Computed values

Cu2GaAlO4 [P-3m1, #164] (-2% biaxial strain in the (0001) plane) was studied in DFT-PBEsol, where its lattice constant a equals 2.853 Å, its lattice constant c equals 11.45 Å, its density equals 5.917 g/cm³, its mean distance to the nearest neighbour equals 1.872 Å, its shortest distance from Cu to its first shell of neighbours equals 1.850 Å and its longest distance from Cu to its first shell of neighbours equals 1.856 Å.

Within DFT (LDA), K2GeSnBr6 [P4/m, #83] (at 4 GPa) is found to have a lattice constant a of 7.234 Å, a lattice constant c of 5.412 Å, a density of 4.391 g/cm³, a mean distance to the nearest neighbour of 2.761 Å and a mean distance from the Ge site to its 6 nearest neighbours of 2.647 Å.

TiVO3 [R3c, #161] (-1.6% biaxial strain in the (11-20) plane) was studied in DFT-PBE, where its lattice constant a equals 4.976 Å, its lattice constant c equals 14.18 Å, its density equals 4.762 g/cm³, its mean distance to the nearest neighbour equals 1.981 Å, its shortest distance from O to its first shell of neighbours equals 1.975 Å and its longest distance from O to its first shell of neighbours equals 2.099 Å.

Within DFT-PBEsol, GeTa4C4Sn [P3m1, #156] is found to have a lattice constant a of 3.534 Å, a lattice constant c of 14.46 Å, a density of 10.22 g/cm³, a mean distance to the nearest neighbour of 2.136 Å, a shortest distance from Ge to its first shell of neighbours of 2.664 Å and a longest distance from Ge to its first shell of neighbours of 2.749 Å.

YSc3InN5 [Cm] (-1% biaxial strain in the (010) plane) was studied in DFT-PBEsol, where its lattice constant a equals 10.67 Å, its lattice constant b equals 3.274 Å, its lattice constant c equals 7.850 Å, its density equals 5.687 g/cm³, its mean distance to the nearest neighbour equals 2.231 Å and its shortest distance from In to its first shell of neighbours equals 2.239 Å.

BaSc2TiO6 [R32, #155] (at 2.5 GPa) was studied in DFT-PBE, where its lattice constant a equals 5.624 Å, its lattice constant c equals 14.48 Å, its density equals 4.660 g/cm³, its mean distance to the nearest neighbour equals 1.983 Å, its shortest distance from Ti to its first shell of neighbours equals 1.837 Å and its longest distance from Ti to its first shell of neighbours equals 1.837 Å.

Within PBE+U, TlNb2VO8 [C2/c] is found to have a lattice constant a of 9.725 Å, a lattice constant b of 11.68 Å, a lattice constant c of 5.200 Å and a β of the conventional cell of 90.60 °.

Within DFT-PBE, Pd14Ni6Bi6Sb [R-3, #148] is found to have a lattice constant a of 11.94 Å and a lattice constant c of 11.16 Å.